First-principles data

Q: What does r²SCAN+rVV10 give for one Ar atom in amorphous AlN (at one cell's lowest site, centred 2.19 Å from the nearest atom of the undisturbed glass, closest contact Ar to N 2.46 Å, at rest) (remark: a learned potential made the glass)?
A: The guest harm. vib. freq. (highest, glass fixed) is 330 cm^-1, the 2nd highest harmonic frequency from the guest-only partial Hessian is 200 cm^-1 and the harmonic vibrational frequency of the guest's 3rd highest mode with the glass atoms frozen is 170 cm^-1.

Task: estimate the HSE06 ΔSCF on r²SCAN+rVV10 geometries result for a Ti atom (bonded to 4 I, and to 3 O of the surface) of intact adsorbed TiI4 on α-Al2O3 (0001) (hydroxylated, bridging OH: 15.3 nm⁻²) (adsorbate coverage of 0.73 per nm²) (remark: its lab check passed, but had no case like this; its calibration, in a metal, may not carry over; less sure, as electrons probably drifted into a level that the hole pulls down; less sure for a transition metal in a compound).
Answer: Ti 2p3/2 binding energy (referenced to the vacuum level of the adsorbate-free surface, calibrated to one measured line) 461.27 eV

Q: What does transition-state theory on rev-vdW-DF2//r²SCAN+rVV10 give for the etch step (*O)3SiF + H2O(g) → (*O)2SiF(OH) + *OH (H2O breaking the Si-O back bond) on a-SiO2, surface OH number density = 4.1 per nm² (initial bond lengths at one Si site: Si–F 1.59 Å, Si–O 1.60, 1.63, 1.63 Å, cell area 1.45 nm²) (remark: r2SCAN+rVV10 missed its lab check on barriers; one patch of a glass that a learned potential made; one site of one small amorphous model; the reference surface relaxed to a lower form; the surface is metastable, as it has a lower form)?
A: The log10 of the rate per vacant site in s⁻¹ for barrier crossing from the gas phase, 1 Torr and 250 °C is -5.1, the log10 of the rate per vacant site in s⁻¹ for barrier crossing from the gas phase, 1 Torr and 600 °C is -2.5, the log10 of the rate coefficient in s⁻¹ for crossing the activation barrier from the adsorbed state, 25 °C is -10.1, the log10 of the rate coefficient in s⁻¹ for crossing the activation barrier from the adsorbed state, 250 °C is -0.8 and the log10 of the rate coefficient in s⁻¹ for crossing the activation barrier from the adsorbed state, 600 °C is 4.2.

Task: estimate the PBEsol result for the point defect Al_i in beta-silicon nitride (at the energy minimum of the migration path) (remark: not checked against measurements).
Answer: relaxation volume at charge +3, Fermi level at the top of the valence band 1.1 Å3 and V_rel (q = +3, E_F = CBM) 7.4 Å3

Q: What does r²SCAN+rVV10//rev-vdW-DF2 give for the surface reaction N2H4(ads) + Cl(ads) → NH2NH(ads) + HCl(ads) on Cu(111) (remark: the same calculation in rev-vdW-DF2 missed its lab check; a lower minimum lies just before the saddle; the top lies below the separated reactants or products)?
A: The activation energy E_a (reference: reactants adsorbed separately) is 1.24 eV.

Q: What does HSE06 give for the point defect Sb_Ga in monoclinic IGZO (space group P2/m, #10) (Ga and Zn ordered in rows, charge +1, spin 1/2, about Cs symmetry, nucleus: Ga with 4 O at 1.87 to 1.91 Å, 3.28 Å from the atom with the most spin) (remark: this charge is never the stable one; the isotropic part lacks core polarization)?
A: The A_iso(⁶⁹Ga) is 42.1 MHz and the dipolar hyperfine coupling T(⁶⁹Ga) (A∥ = A_iso + 2T) is 1.30 MHz.

Task: estimate the r²SCAN + SOC + Boltzmann transport with a constant mean free path result for orthorhombic ZrBi (space group Cmcm, #63) (r²SCAN geometry, a < b < c setting) (remark: the same calculation in r2SCAN missed its lab check).
Answer: 295 K Hall concentration (unsigned, from the mean Hall coefficient) 0.725 ×10²² cm⁻³ and Hall mobility per nm of mean free path at 295 K 2.28 cm²/(V s)

Task: estimate the HSE06 on r²SCAN+rVV10 geometries result for a free-standing (111) film of 2 cation layers cut from cubic (Fm-3m) HfO2 (bare) (remark: not checked against measurements; the k-mesh can miss a band edge).
Answer: average ionization potential of the two surfaces 7.93 eV, average electron affinity (EA) of the top and bottom surfaces 1.73 eV and calculated E_gap (counting any surface states) 6.20 eV

Task: estimate the r²SCAN+rVV10 result for tetrakis(dimethylamido)hafnium adsorbed on clean CoSi2(111) surface with Si-Co-Si trilayer termination (lateral cell area: 1.10 nm²).
Answer: shortest N–Si distance between the molecule and the surface (N in the molecule, Si in the surface) 1.87 Å, shortest Hf–Si distance between the molecule and the surface (Hf in the molecule, Si in the surface) 2.85 Å, Δd_max(Hf–N)/d_0 upon adsorption 13 % and net Bader charge of the adsorbed molecule -0.68 e

Task: estimate the PBEsol result for a random distribution of tantalum vacancies in hexagonal tantalum nitride (space group P-6m2, #187) (c = 5.9/100 per lattice site, or 12% relative to Ta sites only).
Answer: volumetric mass density 13.8 g/cm3 and volumetric strain with respect to the ideal crystal with an equal number of sites (error bar of at least 0.5 percentage points) -1.9 %

Q: What does ωB97M-V//ωB97X-D3(BJ) give for the gas-phase ion-pair formation e⁻ + AlMe3(CO) → AlMe2(CO)⁺ + CH3⁻ + e⁻ (remark: not checked against measurements)?
A: The 0 K thermochemical limit for the reaction is 9.19 eV.

Task: estimate the harmonic transition-state theory on RPBE//rev-vdW-DF2 result for the dissociation step *SiH(CH3)2 → *SiHCH3 + *CH3 on the (111) facet of Ni.
Answer: log10(k_1/s⁻¹), forward step, T = 200 °C 4.1, log10(k_1/s⁻¹), forward step, T = 300 °C 5.5, log10(k_1/s⁻¹), forward step, T = 400 °C 6.5 and log10 of the backward rate constant in site⁻¹ s⁻¹ at 300 °C and unit coverages 7.5

Q: What does r²SCAN-D4//PBE0-D3(BJ) give for the gas-phase reaction BH2F → BF + H2 (remark: the same calculation in ωB97M-V missed its lab check on main-group barriers)?
A: The ΔH‡(298 K), single step is 379.6 kJ/mol.

Task: estimate the HSE06 (partly with r²SCAN force constants) + T-matrix and Boltzmann transport result for the point defect Be_B in cubic boron arsenide (defect charge -1, carrier-phonon scattering not included) (remark: the same calculation in r2SCAN missed its lab check on dopants that give free carriers).
Answer: lattice contribution to the thermal conductivity at 300 K with 1 × 10¹⁷ defects per cm³ 1610 W/(m K), κ_L at 300 K with 1 × 10¹⁸ defects/cm³ 1510 W/(m K), lattice thermal conductivity (LTC) with 1 × 10^19 defects/cm^3 at T = 300 K 968 W/(m K), κ_ph (T = 300 K, N_def = 1 × 10²⁰ cm⁻³) 316 W/(m K) and phonon thermal conductivity at 300 K and a defect density of 1 × 10²¹ cm⁻³ 107 W/(m K)

Task: estimate the HSE06 result for an O atom (bonded to 1 Ga at 1.78 Å and 2 Zn at 1.95 to 1.96 Å; 4.0 Å from the defect's centre; 1.3 Å into the amorphous InGaZnO4 from the interface) at an O vacancy with added N (charge +2; spin moment 1 μB; 2.6 Å into the amorphous InGaZnO4 from the interface) in a stack of bilayer of a-Al2O3 on top of a-InGaZnO4 (remark: one small model of the interface; includes a wider rearrangement of the stack; atoms move off their sites).
Answer: q_IAO(O) in the ground state -1.08 e

Q: What does RPBE on rescaled r²SCAN geometries give for a suspended (110)-oriented film, 1.82 nm in thickness, of cubic nickel monoaluminide (space group Pm-3m, #221) (9 atomic layers thick, top surface covered by an ordered oxygen overlayer at 8.6 atoms nm⁻²) (remark: this method missed its lab check on elements' work functions)?
A: The work function Φ averaged over both faces is 5.07 eV.